## C22H3 (space group P-1)
HSE06 results
calculated minimum direct band gap: 0.33 eV

## GaSnVO$_5$ (space group #2), temperature: 300
Boltzmann equation in the hybrid HSE06 results
HSE06 average phonon linewidth-to-frequency ratio at 300 K: 0.9 %
coherence fraction κ$_C$/κ$_L$ at 300 K (HSE06, BTE): 1.35 %

## KVO3 (space group Pbcm), temperature: 300
r2SCAN+rVV10 results
phonon thermal conductivity along the c axis at 300 K from r2SCAN Boltzmann transport calculations: 2.14 W m-1 K-1

## cadmium carbodiimide (space group #194)
HSE06 results
calculated minimum direct band gap: 3.47 eV
calculated E$_{gap}$ with SO coupling: 3.45 eV

## Sn(C$_2$H$_6$)(HF)$_2$F$_2$·2H$_2$O (space group #1), (10$\bar{1}$) surface plane
r2SCAN+rVV10 results
remark: perhaps lowered by a distortion
specific surface energy: 0.21 J m-2

## ScZr7Ru (space group P1), no spin
r²SCAN results
formation energy from the elements: -0.14 eV/atom

## ScMnPd$_2$ (space group #123)
r²SCAN results
net magnetic moment μ: 0.00 μB per atom

## Ag2AuSn5P6 (space group Cm)
r²SCAN results
modulus of rigidity: 30 GPa
elastic modulus: 78 GPa